formula & case & functional & remark & result \\
\hline
Sn(NMe2)4 adsorbed on Si(100)-(2×1), with one Cl on each dimer atom & 0.85 intact molecules per nm² & r2SCAN+rVV10 & not checked against measurements; the gap nearly closes, so it's sensitive to the cell and method; at best metastable, as a reacted form is lower in r2SCAN+rVV10 & E$_{ad}$ (negative values indicate attraction to the surface) -0.58 eV \\
pyrrole adsorbed on α-quartz SiO2(0001) with 9.7 geminal silanols per nm² & 0.70 intact molecules per nm² & RPBE-D3//r2SCAN+rVV10 & the same calculation in r2SCAN+rVV10 missed its lab check & E$_{ad}$ (negative values indicate attraction to the surface) -0.43 eV \\
CF2 adsorbed on bare TiN(100) & coverage 0.86 per nm², intact & rev-vdW-DF2 & the same calculation in r2SCAN+rVV10 missed its lab check & E$_{ad}$ (negative values indicate attraction to the surface) -2.17 eV \\
C2H6 adsorbed on Rh(211) & - & optB88-vdW//rev-vdW-DF2 & the same calculation in rev-vdW-DF2 missed its lab check & adsorption energy, with more negative values meaning stronger binding -0.42 eV; formation energy relative to CH$_4$(g) and H$_2$(g) 0.30 eV \\
CH$_3$OH/Ru(10$\bar{1}$5) adsorption system & - & r2SCAN+rVV10//rev-vdW-DF2 & the same calculation in rev-vdW-DF2 missed its lab check & adsorption energy, with more negative values meaning stronger binding -1.19 eV; formation energy w.r.t. CH$_4$(g) + H$_2$O(g) + H$_2$(g) 0.08 eV \\
atom of oxygen adsorbed on the GaAs(110) slab with a single OH bound to each uppermost Ga and a single H bound to each uppermost As & coverage of 0.74 nm⁻² & HSE06-D3//r2SCAN+rVV10 & not checked against measurements; the surface is metastable, as it has a lower form; at best metastable, as a reacted form is lower in r2SCAN+rVV10; a bond of the surface opens & E$_{ad}$ (negative values indicate attraction to the surface) -4.17 eV; adsorption energy with respect to 1/2 O$_2$(g) -1.46 eV \\
single nitrogen atom adsorbed on the clean α-Al$_2$O$_3$(0001) surface & coverage of 0.73 nm⁻² & r2SCAN+rVV10 & not checked against measurements & E$_{ad}$ (negative values indicate attraction to the surface) -0.99 eV; adsorption energy with respect to 1/2 N$_2$(g) 3.80 eV \\
TiI4 adsorbed on Si-terminated C49-TiSi2(021) (axes a < c < b) & - & RPBE//rev-vdW-DF2 & the same calculation in rev-vdW-DF2 missed its lab check; the surface itself rearranges & adsorption energy, with more negative values meaning stronger binding -0.15 eV; formation energy (reference species: Ti(s), HI(g), H$_2$(g)) -4.52 eV \\